missing oxygen atom in amorphous In-Ga-Mg oxide with In, Ga and Mg in the atomic ratio 1:1:1 (per-site values, averaged) was studied in HSE06 (relaxed in HSE06) (remark: a learned potential made the glass; not checked against measurements), where its lowest single-hop barrier (charge +2, the vacancy moves) equals 0.63 eV.

Within G0W0@r2SCAN + r2SCAN relaxation energies, the point defect Re(Si) in Si2CN4 in #41 (remark: spin-orbit coupling matters here, and is left out; less sure for a partly filled d or f shell; the host's gap may be too narrow; not converged with the cell's size; not checked against measurements) is found to have a transition level above valence band (0/-1) of 4.61 eV.

an unsupported orthorhombic GeO2(110) film (α-PbO2 type, Pbcn, 4 cation layers) (reference cell for hkl: 4.3 × 5.3 × 4.8 Å, adsorbate loading per face: 2 H2O per 33 Å²) was studied in r2SCAN+rVV10 (remark: not checked against measurements), where its mean bond length in cation layer 1 (counted from the surface, mean of both faces) equals 1.889 Å and its mean bond length in cation layer 2 (counted from the surface, mean of both faces) equals 1.890 Å.

Within LAK on r2SCAN geometries, an In atom (bonded to 6 O; to 5 O without the defect; 3.82 Å from the defect) at an O vacancy (charge 0; the missing O was bonded to 2 In and 1 Ga; nearest metals In at 1.7 Å, Ga at 1.8 Å, In at 2.6 Å, Zn at 3.7 Å and Ga at 3.8 Å) in a-In–Ga–Zn–O with cation ratio In:Ga:Zn = 10:1:1 (remark: such values missed their lab check, which had only other elements; a learned potential made the glass) is found to have a quadrupole coupling C_Q of ¹¹⁵In of 306 MHz.

GaAlAs2 (P-4m2) with Mg on 3.12% of the Ga sites (3.4×10²⁰ cm⁻³) (ordered alloy, periodic array of neutral dopants, at the undoped r2SCAN lattice, no spin-orbit coupling) was studied in r2SCAN meta-GGA (remark: the same calculation in HSE06 missed its lab check), where its calculated change in the band gap on doping (between the host-like band edges) equals 0.010 eV.

Within PBEsol on HSE06 geometries, the point defect Pt(Si) in 4H-SiC in #186 (4H, charge state +1, S = 1/2, hexagonal Si site, approximately Cs symmetry) is found to have a net spin on all the C atoms of 0.56 electrons, a net spin on all the Pt atoms of 0.27 electrons and a net spin on all the Si atoms of 0.17 electrons.

Within PBEsol ΔSCF on HSE06 geometries, an O atom (bonded to 1 Ga at 1.99 Å, 2 Zn at 2.03 to 2.04 Å and 1 Sn at 2.17 Å; bonded to the added Sn; 2.4 Å into the amorphous InGaZnO4 from the interface) at Sn on Ga's site with added H (charge +2; 2.0 Å into the amorphous InGaZnO4 from the interface) in a stack of all-amorphous Al2O3-on-InGaZnO4 stack (remark: atoms' shifts narrowly missed their lab check; one small model of the interface; includes a wider rearrangement of the stack) is found to have a core-level O 1s binding-energy shift (relative to the mean line inside the amorphous InGaZnO4 without the defect) of 0.53 eV, an initial-state part of the O 1s shift (relative to the mean line inside the amorphous InGaZnO4 without the defect) of 0.48 eV and a final-state (screening) part of the O 1s shift (relative to the mean line inside the amorphous InGaZnO4 without the defect) of 0.05 eV.

Within HSE06 hybrid DFT, Li on Ga's site next to S on O's site in β-Ga2O3 in C2/m (in its lowest form at each charge) (remark: a charge isn't stable at this strain; not checked against measurements) is found to have a change in formation energy at -1% strain under uniaxial stress along [100] (charge 0) of 50 meV.

Within PBEsol on r2SCAN geometries, interstitial La in amorphous HfO2 (E_F = (E_VBM + E_CBM)/2) (remark: not checked against measurements; a learned potential made the glass) is found to have a most stable charge state of 3 e.

Within r2SCAN meta-GGA, an O atom (bonded to 4 In; 3.42 Å from the defect) at an O vacancy (charge +2; the missing O was bonded to 4 In; nearest metals In at 1.8 Å, In at 2.4 Å, In at 2.9 Å, In at 3.0 Å and Zn at 3.2 Å) in amorphous oxide of In and Zn in the atomic ratio 5:1 (remark: not checked against measurements; a learned potential made the glass; without the cell's charged background, about 0.2 eV higher per unit of positive charge; with the core hole its sign may differ) is found to have an initial-state O 1s binding-energy shift (relative to its element's mean in the defect-free film) of 0.07 eV and an initial-state O 1s binding-energy shift (relative to the same atom without the defect) of -0.28 eV.

HCHO* dissociation into CH2* + O* on the Ru(0001) surface at an acac coverage of 2.5 nm⁻² (1.59 nm² cell, acac: acetylacetonate) was studied in rev-vdW-DF2 (remark: this method missed its lab check on clean surfaces' barriers; the barrier may be too high, as the path starts above the reactants' lowest state), where its activation barrier from the adsorbed reactant equals 0.94 eV and its reverse activation barrier from the separately adsorbed products equals 1.89 eV.

a freestanding (112)-oriented tetragonal Hf0.5Zr0.5O2 (P42/nmc) thin film with a thickness of 8 cation layers (indices based on a 3.6 × 3.6 × 5.2 Å unit cell, alternating Hf/Zr layers, 1 substitution(s) of 2 F for one O per 37 Å² on each side) was studied in r2SCAN+rVV10 (remark: not checked against measurements; it may have no barrier to the lower form; only metastable), where its mean bond length in cation layer 1 (counted from the face with the higher vacuum level) equals 2.067 Å, its mean bond length in cation layer 2 (counted from the face with the higher vacuum level) equals 2.112 Å, its mean bond length in cation layer 3 (counted from the face with the higher vacuum level) equals 2.147 Å, its mean bond length in cation layer 4 (counted from the face with the higher vacuum level) equals 2.134 Å, its mean bond length in cation layer 5 (counted from the face with the higher vacuum level) equals 2.130 Å and its mean bond length in cation layer 6 (counted from the face with the higher vacuum level) equals 2.159 Å.

interstitial O in a non-crystalline In-Ga-Zn mixed oxide (In:Ga:Zn = 2:1:2 by moles of metal) (at a site where it rests at charge 0 as a peroxide ion, with O bonded to Zn at 1.99 Å, Zn at 2.05 Å, and O bonded to Ga at 2.10 Å, In at 2.24 Å, Zn at 2.25 Å) was studied in HISS (remark: a learned potential made the glass; not checked against measurements, and a related check on crystals missed; one site in one model), where its transition level below conduction band (0/-2) equals 1.27 eV and its transition level above valence band (0/-2) equals 1.87 eV.

Within RPBE on r2SCAN geometries, one impact of a neutral 25 eV H atom on rearranged amorphous Si3N4 with F and NH (incident along the surface normal, on a trajectory passing 1.77 Å from the H atom 0.7 Å above the top and 1.30 Å from the N atom at the top, substrate at 0 K, at the moment of maximum force on the projectile) (remark: not checked against measurements; one trajectory, not a mean; a learned potential made the glass) is found to have a potential energy (relative to the slab at rest and the projectile far away) of 15.76 eV.

Within r2SCAN meta-GGA, the Ti-H pair (Ti on Ir's site and interstitial H) in Ir in Fm-3m (108-site supercell) is found to have a Ti-H distance (in the most stable configuration found) of 2.04 Å.

Within harmonic transition-state theory on rev-vdW-DF2, the reaction Hf(CH3)2Cp2* → Hf(CH2)(CH3)Cp2* + H* on Hf/N-terminated HfN(100) (remark: this method missed its lab check on barriers; an adsorbed state has a lower form, perhaps behind a barrier; the barrier may be too low, as DFT didn't follow the whole path) is found to have a log10 of the forward rate constant in s⁻¹ (200 °C) of 1.6, a log10 of the forward rate constant in s⁻¹ (300 °C) of 3.4 and a log10 of the forward rate constant in s⁻¹ (400 °C) of 4.6.

Within r2SCAN on HSE06 geometries, the (Mn(i) + Au(Si)) complex in diamond cubic Si in #227 (charge +1, spin 3/2, about C3v symmetry, nucleus: Mn with 9 Si at 2.51 to 2.77 Å and 1 Au at 2.57 Å, part of the defect and with the most spin) (remark: may be spin-contaminated; sensitive to the k-mesh) is found to have a net spin on the atom (in its Voronoi cell) of 3.734 electrons.

Within HSE06 at r2SCAN's lattice, the (N(O) + C(O)) complex in monoclinic ZrO2 (defect charge +1, O site with CN = 3, C1 point symmetry) is found to have a bond length C-N (at the defect) of 1.271 Å.

Within HISS, an O vacancy near the interface of amorphous Al2O3 on β-Ga2O3(-201) (1.4 Å into the amorphous Al2O3 from interface 1) (remark: one site in one model; a lower structure may be missing; the same calculation in HSE06 missed its lab check) is found to have a transition level above valence band of β-Ga2O3 (+2/0) of 4.63 eV.

The (P(In) + P(In)) complex in zinc-blende InP in #216 (charge -1, spin 1/2, about C1 symmetry, nucleus: In with 4 P at 2.55 to 2.57 Å, 3.74 Å from the atom with the most spin) was studied in HSE06 hybrid DFT (remark: this charge is never the stable one), where its net spin on the atom (in its Voronoi cell) equals 0.024 electrons, its net s spin on the atom (in its PAW sphere) equals 0.008 electrons, its net p spin on the atom (in its PAW sphere) equals 0.008 electrons and its net d spin on the atom (in its PAW sphere) equals 0.005 electrons.

the reaction MoOCl4* → MoOCl3* + Cl* on Si-terminated Mo3Si(110) precovered with 14.8 O per nm² (1.35 nm² cell) was studied in rev-vdW-DF2 (remark: this method missed its lab check on clean surfaces' barriers; the layer has a lower arrangement that the search missed; the surface itself rearranges; the layer rearranges into a higher form than its reference, and a lower one may exist; it binds differently on the clean surface), where its energy of the transition state less that on the clean surface, both relative to the gas equals 3.58 eV.

Within DFT (PBEsol), Ta on Ag's site at the 1/2⟨110⟩ edge dislocation in Ag in #225 (dislocation with b = 1/2⟨110⟩ lying along ⟨112⟩ in the (111) slip plane, defect–image distance 9.9 Å along the line) is found to have a distance from Ta to its nearest atom (in the bulk) of 2.85 Å and a Löwdin charge of Ta (in the bulk) of -0.30 e.

An O atom (bonded to 4 In; 3.75 Å from the defect) at an O vacancy (charge 0; the missing O was bonded to 2 In and 2 Zn; nearest metals Zn at 1.7 Å, In at 1.8 Å, In at 2.1 Å, Zn at 2.3 Å and Zn at 3.0 Å) in amorphous In-Zn oxide (In:Zn = 1:1) was studied in r2SCAN meta-GGA (remark: such values missed their lab check; a learned potential made the glass), where its quadrupole coupling C_Q of ¹⁷O equals 2.01 MHz and its field-gradient asymmetry η equals 0.59.

Within r2SCAN meta-GGA, an extra Sr atom in amorphous AlN (mean over cells' lowest sites) (remark: not checked against measurements; a learned potential made the glass; a charge between them is left out, as it didn't stay on the guest) is found to have a transition level above valence band (+2/0) of 1.86 eV.

Within G0W0@ωB97X-D3(BJ)//ωB97X-D3(BJ), gaseous CFClBr (name: bromochlorofluoromethyl radical) (remark: not checked against measurements) is found to have a binding energy of occupied level 13 (counted from the highest, with levels of like energy grouped) of 21.8 eV, a binding energy of occupied level 14 (counted from the highest, with levels of like energy grouped) of 25.7 eV, a binding energy of occupied level 15 (counted from the highest, with levels of like energy grouped) of 27.8 eV and a binding energy of occupied level 16 (counted from the highest, with levels of like energy grouped) of 39.3 eV.

Within RPBE on rescaled rev-vdW-DF2 geometries, Ag in place of one Mo atom 2.5 Å below the Mo(111) surface (remark: the same calculation in rev-vdW-DF2 missed its lab check on pure metals) is found to have a substitution energy (Ag taken from solid Ag, Mo returned to solid Mo) of 2.33 eV and a segregation energy (from the like site 5.2 Å deep, negative if this site is favored) of 0.06 eV.

F at the Σ11 (113)[1-10] symmetric tilt grain boundary in fcc Au (one solute atom per 0.71 nm²) was studied in r2SCAN meta-GGA (remark: this method missed its lab check), where its segregation energy from a substitutional site in bulk Au (negative if bound) (most stable site) equals -0.12 eV.

Interstitial Ti in Ta5N6 in P63/mcm was studied in r2SCAN meta-GGA, where its Bader charge of Ti equals 1.74 e, its magnetic moment of Ti equals 0 μB, its relaxation volume equals 4.5 Å³ and its shortest Ti-N distance equals 2.14 Å.

Sb on N's site in NbN in P-6m2 was studied in PBEsol on r2SCAN geometries (remark: not checked against measurements), where its solution energy (against bulk Sb and N2) equals 10.09 eV.

C trapped at a vacancy of B in TaB2 in P6/mmm (C next to 3 B, including the vacancy's formation, C taken from CH4 with release of H2, removed B referred to the pure element) was studied in PBEsol on rescaled r2SCAN geometries (remark: not checked against measurements; the real crystal is probably full of vacancies, unlike this ideal one), where its solution energy (without zero-point energy) equals 4.13 eV and its solution energy (with zero-point energy from r2SCAN) equals 3.56 eV.

a 2-atom Zn cluster on α-cristobalite SiO2(101) with 4.9 F per nm² (lowest form found, unreacted with the surface) was studied in rev-vdW-DF2 (remark: the same calculation in r2SCAN+rVV10 missed its lab check), where its binding energy per atom against isolated adatoms (positive if bound) equals 0.00 eV, its energy to detach one atom as an isolated adatom equals 0.00 eV, its energy per atom relative to the bulk metal equals 0.99 eV and its binding energy per atom against free atoms (positive if bound) equals 0.12 eV.

gaseous Si(SiMe3)F3 (name: trifluoro(trimethylsilyl)silane) was studied in G0W0@ωB97X-D3(BJ)//ωB97X-D3(BJ) (remark: not checked against measurements), where its binding energy of occupied level 14 (counted from the highest, with levels of like energy grouped) equals 22.6 eV, its binding energy of occupied level 15 (counted from the highest, with levels of like energy grouped) equals 23.5 eV, its binding energy of occupied level 16 (counted from the highest, with levels of like energy grouped) equals 37.2 eV and its binding energy of occupied level 17 (counted from the highest, with levels of like energy grouped) equals 37.9 eV.